Q: What does r²SCAN+rVV10 give for CsPbCl2F (Amm2)?
A: The total magnetic moment per atom is 0.0 μB/atom.

Q: What does DFT-r2SCAN give for SrMg2 (Fd-3m)?
A: The total magnetic moment per atom is 0.0 μB/atom.

Task: estimate the DFT-r2SCAN result for KHoIn7 (P4/mmm) (remark: 4f moments left out).
Answer: total magnetic moment per atom 0.0 μB/atom

Q: What does DFT-r2SCAN give for Y2Ru2Ge (Immm)?
A: The total magnetic moment per atom is 0.0 μB/atom.

Q: What does DFT-r2SCAN give for KBaScF6 (Imm2)?
A: The total magnetic moment per atom is 0.0 μB/atom.

Q: What does DFT-r2SCAN give for RbSbO2 (C2/c)?
A: The total magnetic moment per atom is 0.0 μB/atom.

Task: estimate the DFT-r2SCAN result for LiScTe2 (I41/amd).
Answer: total magnetic moment per atom 0.0 μB/atom

Q: What does DFT-r2SCAN give for YMgSn (I4/mmm)?
A: The total magnetic moment per atom is 0.0 μB/atom.

Task: estimate the DFT-PBEsol result for LaAcPt2Si2 (P-6m2).
Answer: total magnetic moment per atom 0.0 μB/atom

Task: estimate the DFT-r2SCAN result for beta-tin-type InSb.
Answer: total magnetic moment per atom 0.0 μB/atom

Task: estimate the r²SCAN+rVV10 result for K2In3 (I4/mmm).
Answer: total magnetic moment per atom 0.0 μB/atom

Q: What does DFT-PBEsol give for brannerite-type ZnV2O6?
A: The total magnetic moment per atom is 0.0 μB/atom.